Computed values

- Cu3Bi3Tl4O8 in #1: r2SCAN+rVV10 formation energy -0.81 eV per atom
- EuCeN2 in #123: r²SCAN formation energy -1.47 eV per atom
- Ca2BaBr6 in #121: r2SCAN+rVV10 formation energy -2.28 eV per atom
- NaNiH3 in Pm-3m: GGA-PBE formation energy -0.16 eV per atom
- TcSnBa2O6 in #123: r²SCAN formation energy -2.43 eV per atom
- KH4F5 in #89: r2SCAN+rVV10 formation energy -2.00 eV per atom
- Pb2TlBr5 in #140: r2SCAN+rVV10 formation energy -1.05 eV per atom
- LiCo2H2 in P-3m1: r²SCAN formation energy -0.10 eV per atom
- BaNiO3-type TiBaSe3: r2SCAN+rVV10 formation energy -1.77 eV per atom
- Cr3SnC in Pm-3m: r²SCAN formation energy 0.06 eV per atom
- CrFeO4F in #15: r2SCAN+U formation energy -1.83 eV per atom
- Co3O4H in #6: r2SCAN+U formation energy -1.10 eV per atom
- AcKCs2I6 in #146: r2SCAN+rVV10 formation energy -1.76 eV per atom
- GaFeZnSe4 in #82: r²SCAN formation energy -0.59 eV per atom
- CaGeOsO5 in #15: GGA-PBEsol formation energy -1.81 eV per atom
- Ce4B2N5 in #12: GGA-PBE formation energy -1.38 eV per atom
- Nb2NaO4 in #216: r²SCAN formation energy -2.40 eV per atom
- BaSiOTeSe in #19: HSE06+D3 formation energy -1.93 eV per atom
- LaCaB8 in #65: GGA-PBE formation energy -0.47 eV per atom
- Li14Si5 in R-3m: GGA-PBE formation energy -0.24 eV per atom
- Ir5Ru2Cr in #65: GGA-PBE formation energy -0.08 eV per atom
- AgK2Sb in #63: r²SCAN formation energy -0.51 eV per atom
- MnPoBr6 in #146: r2SCAN+U+rVV10 formation energy -0.81 eV per atom
- Cd2VO7P in #4: r2SCAN+U formation energy -2.12 eV per atom
- Cr7In2Co2S16 in #160: HSE06 formation energy -0.92 eV per atom
- hexagonal LuO3H3: r2SCAN+D4 formation energy -2.10 eV per atom
- FeGd2C2Br in #38: r2SCAN+rVV10 formation energy -0.73 eV per atom
- SrLi6ON2 in #187: r²SCAN formation energy -0.91 eV per atom
- wolframite-type MoMnO4: GGA-PBE formation energy -1.84 eV per atom; vs expt.: MoMnO4 (C2/m): formation enthalpy = -284.8 kcal/mol (298 K, solution calorimetry)
- LaAcNi2O5 in P4/mmm: r2SCAN+U+rVV10 formation energy -2.57 eV per atom
- NaRuSb in P4/nmm, no spin: r²SCAN formation energy -0.32 eV per atom
- Re3MoTaHf in #164: r²SCAN formation energy -0.23 eV per atom